Computed values

Q: What does SCAN give for Mg2CdHg3S6 in Cm?
A: The computed energy band gap is 0.83 eV.